First-principles data

At the r2SCAN-D4//ωB97X-D3(BJ) level, the vapor-phase ligand metathesis of Nb(CH3O)5 with SiH2Cl2 giving Nb(CH3O)4Cl and SiH2ClOCH3 (remark: not checked against measurements; a lower saddle may exist) shows an enthalpy of the singlet transition state for step 2 of 2 relative to the separated reactants at 298 K of -35.5 kJ/mol.
At the HSE06 level, Rh in an interstitial position in diamond cubic elemental silicon (charge 0, spin 1/2, about C2v symmetry, nucleus: Si with 4 Si at 2.34 to 2.39 Å and 1 Rh at 2.50 Å, 2.5 Å from the atom with the most spin, mean of 2 alike) (remark: sensitive to the k-mesh; the isotropic part lacks core polarization) shows a weakest principal silicon-29 hyperfine coupling of -1.18 MHz, a ²⁹Si hyperfine parameter A2 (principal values ordered by magnitude) of -2.17 MHz and a largest-magnitude principal component of A(²⁹Si) of -25.5 MHz.
At the RPBE//r2SCAN+rVV10 level, a neutral N atom on Si's site in H-covered 4H-SiC(000-1) (0.98 nm² cell) (remark: r2SCAN+rVV10 missed its lab check; includes a rearrangement of the surface; the dopant has lost some of that site's bonds) shows a segregation energy from the sixth atomic layer to the second atomic layer (negative if favourable) of -0.84 eV and a segregation energy from the sixth atomic layer to the fourth atomic layer (negative if favourable) of -0.08 eV.
At the LAK on r2SCAN geometries level, a Ga atom (neighbours O at 1.85, 1.86 and 1.88 Å; nearest metal Zn at 2.87 Å; 1.78 Å from the defect) with the most spin in its sphere at an O vacancy (charge +1; the missing O was bonded to 1 In, 1 Ga and 2 Zn; nearest metals Ga at 1.8 Å, Zn at 2.0 Å, In at 2.5 Å, Zn at 2.6 Å and Ga at 3.2 Å) in a-In–Ga–Zn–O with cation ratio In:Ga:Zn = 1:1:4 (remark: a learned potential made the glass; this form is never the stable one in HSE06) shows a s contribution to the local spin moment in the PAW sphere of 0.080 electrons, a spin-up minus spin-down p occupancy of the atom's PAW sphere of 0.093 electrons and an on-site d spin population (PAW sphere) of 0.007 electrons.
According to r2SCAN + Boltzmann transport with a constant relaxation time, tetragonal Na2Ca2Ta3O10 (space group I4/mmm) (r2SCAN structure) (remark: this method missed its lab check on Hall coefficients for a constant mean free path; the mean Hall coefficient's sign depends on the scattering that is assumed; may not be converged; so anisotropic that a polycrystal's value can lie far from the mean; numerically unsure, as it hardly conducts in one direction) has an ordinary Hall coefficient for B ∥ a and ωcτ ≪ 1 at 295 K (RH < 0 for electrons) of 9.28 ×10⁻¹⁰ m³/C, an ordinary Hall coefficient R0 in the low-field limit (T = 295 K, H ∥ c, negative for electrons) of -14.4 ×10⁻¹⁰ m³/C and an ordinary RH at 295 K (low-field limit, directional average, negative if electron-like) of 1.39 ×10⁻¹⁰ m³/C.
At the r2SCAN with spin–orbit coupling + Boltzmann transport with a constant mean free path level, tetragonal Ta3B2 (space group P4/mbm) (r2SCAN structure) (remark: the same calculation in r2SCAN missed its lab check) shows an effective carrier density derived from the magnitude of the averaged Hall coefficient at 295 K of 2.57 ×10²² cm⁻³ and a Hall mobility per nanometre of carrier mean free path (T = 295 K) of 1.56 cm² V⁻¹ s⁻¹.
At the r2SCAN with HSE06 band edges level, a Sn-for-C substitution in zinc blende carborundum (remark: such peaks were too low in GaN) shows a peak emission energy Eem for hole capture at charge 0 (if radiative) of 0.80 eV.
According to LDA, antipolar orthorhombic (Pbca) ZrO2 doped with 6.25 cat.% Y, charge-compensated by oxygen vacancies on 1.56% of the O sites (clamped to the polar phase's (001) plane at 0% biaxial strain, in its own lowest orientation, one quasi-random Zr30Y2O63 cell) (remark: not checked against measurements) has a theoretical band-gap energy (counting any defect levels) of 3.40 eV.
At the r2SCAN with HSE06 band edges level, a Pb-for-Zn substitution in ordered inverse spinel dizinc stannate (space group P4122) (on the 4c site with 4 O neighbours at a mean 1.99 Å) (remark: such peaks were too low in GaN) shows an Eem (radiative e⁻ capture, initial charge +2) of 0.98 eV.
At the rev-vdW-DF2 level, ring-C6 adsorbed on Al-terminated RuAl(100) (ring-C6: a ring of bare carbon atoms) shows a Bader net charge Q_ads of -2.99 e, a Δφ on adsorption at 1.07 nm² per adsorbate of 0.82 eV and a highest harmonic wavenumber of the adsorbate of 1755 cm⁻¹.
At the r2SCAN level, substitutional W on the Cu sublattice at the Σ5 (310)/[001] STGB in θ-CuAl2 (one solute atom per 0.91 nm²) (remark: not checked against measurements) shows a free-surface minus interface segregation energy per solute atom (Rice-Wang, negative = embrittling), with the most stable site on either fracture surface of 0.15 eV, a ΔW_sep (solute at its lowest-energy fracture-surface site) of 0.03 J m⁻² and a free-surface segregation energy ΔE_seg^FS in CuAl2, relative to the solute on a substitutional bulk site, for the most stable site on either fracture surface (negative = segregation favored) of -0.14 eV.
According to non-spin-polarized r2SCAN+rVV10//rev-vdW-DF2 in VASP, splitting of SiH2CH3* into co-products CH3* and SiH2* on the (0001) face of ruthenium (remark: the same calculation in rev-vdW-DF2 missed its lab check; these minima needn't be the lowest) has a forward reaction barrier relative to the local minimum directly before the TS of 0.253 eV and a barrier of the reverse reaction from the nearest minimum on the product side of the transition state of 0.425 eV.
According to HSE06, Ge migration by the interstitial mechanism in cubic Y2O3 (space group Ia-3) (path: the lowest for long-range travel, charge 0) (remark: a rival form or path lies close; not checked against measurements) has a minimum eigenvalue of ΔPij = Pij(saddle) − ⟨Pij(ground state)⟩, averaged over orientations, P being the elastic dipole tensor (positive for expansion) of -7.3 eV, a middle eigenvalue of ΔP = P_saddle − ⟨P_ground state⟩, with ⟨ ⟩ the average over orientations (positive for lattice expansion) of 1.8 eV and a highest principal value of the activation elastic dipole tensor (saddle point minus orientation-averaged ground state, positive for expansion) of 10.0 eV.
According to ωB97X-D3(BJ), gaseous InH2(OH)⁺ (doublet, cation of: dihydrido(hydroxo)indium) has a center–ligand internuclear distance R(In–H) of 1.663 Å, an In–O separation of 2.366 Å, a bond angle ∠(H–In–H) of 168 ° and a H–In–O interatomic angle of 96 °.
According to r2SCAN+rVV10, a gain peak (mostly the antisymmetric N-H stretch of weakly hydrogen-bonded NH2 bonded to Si) in the infrared difference spectrum (after less before, reacting groups only, field normal to the surface, 20 cm-1 line width) of the step Mo(CO)6 → Mo(CO)5* + CO on β-Si3N4(0001) (NH2: 6.0 nm⁻², NH: 6.0 nm⁻²) (1.5 nm² cell) (remark: not checked against measurements; the product may have lower forms) has a gain in integrated IR intensity per cell, taken as that of one line of matching height of 16 km/mol.
According to optB88-vdW//r2SCAN+rVV10, the reaction Ta(NMe2)5 → Ta(NMe2)4* + NMe2* (Ta(NMe2)5 = pentakis(dimethylamido)tantalum) at a full inhibitor layer of (dimethylamino)trimethylsilane (bound by SiMe3(NMe2) → SiC5H14N* + ½ H2; 2.0 per nm²), less one molecule per cell, on clean W(110) surface (1.48 nm² cell) (remark: not checked against measurements; the top may be a constrained point on the way into the layer) has an energy of the transition state with respect to the separated reactants of -0.42 eV and a shift of the transition-state energy by the inhibitor, inhibited less uninhibited surface, each at its best site of 1.53 eV.
At the HSE06 level, the N-for-O substitution in amorphous In-Zn oxide with 2 In to every 1 Zn (at an O site originally bonded to Zn at 1.87 Å, In at 2.04 Å, Zn at 2.05 Å, Fermi level at the conduction band minimum, against ½N2 and ½O2) (remark: a learned potential made the glass; not checked against measurements, and a related check on crystals missed; a single hole may be bound too weakly; one site in one model) shows a ΔEf (charge 0) of 4.47 eV.
At the optB88-vdW//rev-vdW-DF2 level, cyclopentadiene dehydrogenation (C5H6* → C5H5* + H*) on Co/Si-terminated CoSi(100) (remark: the same calculation in rev-vdW-DF2 missed its lab check) shows an activation energy from the adsorbed reactant of 0.68 eV and an apparent activation energy relative to the gas-phase reactant of -0.81 eV.
At the LDA level, the HfS2/HfS2 bilayer in AbC CbA registry with the top layer rotated in plane by 180° (under a vertical pressure of 8 GPa, sites lettered from the bottom, anions in capitals) (remark: not checked against measurements) shows a stacking energy (enthalpy) referenced to AbC AcB of 276.58 meV per unit cell and an interlayer distance between facing atomic planes of 2.830 Å.
At the ωB97M-V/SMD//B3LYP-D4 level, the aqueous cleavage of the Si-O bond of Si-OH at a corner of the cage Si4O6, whose other corners bear H (a cluster model of SiO2) by HF (3 further explicit waters, etchant at 1 mol/L, associative path) (remark: this method missed its lab check) shows a Gibbs energy change ΔG for forming the prereaction complex from the separated reactants at 25 °C of 29.1 kJ/mol, an activation free energy from the separated reactants to the first transition state (Si–F bond formation) at 25 °C of 42.9 kJ/mol, a Gibbs free energy of the first intermediate (adduct) relative to the separated reactants at 25 °C of 25.4 kJ/mol, a G_rel of the 2nd TS (H transfer, 25 °C, reference: reactants at infinite separation) of 28.2 kJ/mol, a Gibbs energy ΔG of the 2nd intermediate (addition complex) relative to the infinitely separated reactants at 25 °C of 17.0 kJ/mol and a ΔG(TS3, Si–O formation) vs. separated reactants at 25 °C of 33.6 kJ/mol.
According to LAK on r2SCAN geometries, an O atom (bonded to 3 In and 1 Zn; 2.73 Å from the defect) at interstitial H (charge +1; as a hydroxyl; nearest metals Ga at 2.4 Å, Ga at 2.5 Å, In at 2.5 Å, In at 2.6 Å and Zn at 3.3 Å) in amorphous form of InGaZnO4 (remark: such values missed their lab check; a learned potential made the glass; the sign means little, as η is near 1) has a ¹⁷O quadrupole coupling C_Q (eQV_zz/h) of 1.74 MHz.
According to HISS, Ti on Hf's site in monoclinic HfO2 (space group P21/c) (net spin 0 μB at charge 0 and 1 μB at charge -1) (remark: the host also self-traps holes; such values missed their lab check) has a PL FWHM (0 K, hole capture, initial charge -1) of 0.59 eV.
At the TASK on r2SCAN geometries level, Ge (Fd-3m) with In on 0.463% of the Ge sites (2.0×10²⁰ cm⁻³) (periodic array of neutral dopants, at the undoped r2SCAN lattice, no spin-orbit coupling, conduction band edge taken at L) (remark: the same calculation in HSE06 missed its lab check) shows a band-filling shift of the absorption edge for as many holes in the rigid bands of the dopant-free host of 0.332 eV, an optical hole mass with EF shifted rigidly in the undoped host bands to give the same hole count of 0.238 mₑ and an unscreened intraband plasma energy ħω_p of the dopant-free host with the Fermi level rigidly shifted to the same hole density of 1.08 eV.
At the transition-state theory on rev-vdW-DF2//r2SCAN+rVV10 level, the reaction [C2H3O2]* + RuCp2 → C5H5* + [C2H3O2]Ru(C5H5)* (RuCp2 = bis(cyclopentadienyl)ruthenium) at a full inhibitor layer of acetic acid (bound by AcOH → C2H3O2* + ½ H2; 5.6 per nm²) on TiN(100) (clean surface) (1.78 nm² cell, gas at 10 Pa) (remark: not checked against measurements; from a constrained structure, not a true saddle; the final products' energy is unknown; with estimated vibrations) shows a log10 of the net turnover frequency in s⁻¹ at 150 °C, neglecting competing reactions of -44.0, a log10 of the net turnover frequency in s⁻¹ at 250 °C, neglecting competing reactions of -35.5 and a log10 of the net turnover frequency in s⁻¹ at 350 °C, neglecting competing reactions of -29.7.
At the LAK on r2SCAN geometries level, an O atom (bonded to 2 In and 2 Zn; 2.94 Å from the defect) at interstitial H (charge -1; as a hydroxyl; nearest metals In at 2.3 Å, In at 2.5 Å, Zn at 2.5 Å, In at 2.6 Å and In at 2.8 Å) in a-In–Ga–Zn–O with cation ratio In:Ga:Zn = 4:2:3 (remark: such values missed their lab check; a learned potential made the glass; metals trap two of the electrons, and in HSE06 such forms are almost never as stable as charge +1) shows a ¹⁷O quadrupole coupling C_Q (eQV_zz/h) of 2.96 MHz.
At the optB88-vdW//rev-vdW-DF2 level, CF3C(O)2CHC(O)CF(O)O/Cu(111) (remark: the same calculation in rev-vdW-DF2 missed its lab check) shows a formation energy w.r.t. H2O(g) + CH4(g) + HF(g) + H2(g) of 10.63 eV.
According to r2SCAN + T-matrix, an In-for-Ge substitution in rutile germanium(IV) oxide (space group P42/mnm) (charge -1) (remark: not checked against measurements; the defect's scattering is probably a little low; a weak resonance can come from the cell's size) has a frequency of resonant phonon scattering of 3.3 THz.
According to ωB97X-D3(BJ), the gas-phase abstraction SiH2Cl2 + NH2 → SiHCl2 + NH3 has a first reactant's reacting Si–H bond length of 1.47 Å, a Mayer bond index for the Si-H bond that reacts in the first reactant of 0.94 and a Hirshfeld charge q_Si in reactant 1 of 0.35 e.
At the r2SCAN level, wurtzite GaN with Ca on 4.17% of the cation sites and Hf on 4.17% of the cation sites (stress-free, one quasi-random Ga44Ca2Hf2N48 cell, single domain) (remark: the same calculation in r2SCAN+rVV10 missed its lab check) shows a piezoelectric tensor component d33 of 3.8 pm/V, a piezoelectric tensor component d31 of -1.8 pm/V, a piezoelectric tensor component d15 of -3.2 pm/V and an effective thin-film piezoelectric constant d33,f, clamped in plane, along c of 2.73 pm/V.
According to HSE06 (partly with r2SCAN force constants) + T-matrix and Boltzmann transport, a Mo-for-In substitution in zinc blende indium monophosphide (charge +1, 2 unpaired electrons, no free-carrier scattering) (remark: the same calculation in r2SCAN missed its lab check on dopants that give free carriers; the defect's scattering is probably a little low; leaves out scattering by the defect's spin or reorientation) has a lattice contribution to the thermal conductivity at 300 K with 1 × 10¹⁷ defects per cm³ of 71.6 W m-1 K-1, a κ_lat(300 K) at a defect concentration of 1×10¹⁸ cm⁻³ of 70.9 W m-1 K-1, a phononic thermal conductivity at 300 K with 1 × 10¹⁹ defects per cubic centimetre of 64.6 W m-1 K-1, a lattice thermal conductivity at 300 K for a defect concentration of 1 × 10²⁰ cm⁻³ of 40.3 W m-1 K-1 and a κL at 300 K with 1 × 10²¹ defects/cm³ of 17.8 W m-1 K-1.
At the unimolecular rate theory on PBE0-D3(BJ) level, gaseous Al(CH3)ClI (10 Pa in 100 Pa of N2) (remark: the same calculation in ωB97M-V missed its lab check on main-group rates) shows an upper-limit log10 k_tot (k_tot in s⁻¹), single-step unimolecular dissociation, all channels, 100 °C of -28.3, an upper-limit log10 k_tot (k_tot in s⁻¹), single-step unimolecular dissociation, all channels, 200 °C of -18.7, an upper-limit log10 k_tot (k_tot in s⁻¹), single-step unimolecular dissociation, all channels, 300 °C of -12.6, an upper-limit log10 k_tot (k_tot in s⁻¹), single-step unimolecular dissociation, all channels, 400 °C of -8.4 and a temperature at which the maximum estimate of the total one-step unimolecular dissociation rate reaches 0.01 s⁻¹ of 670 °C.
At the LC-ωPBE-D3(BJ)/SMD//B3LYP-D4 level, the aqueous cleavage of the Ge-Ge bond of GeH2(GeH3)-GeH3 (a cluster model of germanium) by water (helped by ethylenediamine) (3 further explicit waters, etchant at 1 mol/L, direct path with no adduct) (remark: this method missed its lab check; no saddle was found, so a constrained structure stands in for it) shows a Gibbs energy of the first transition state relative to the separated reactants (Ge-O forms, Ge-Ge breaks and 2 H transfers, 25 °C) of 129.1 kJ/mol.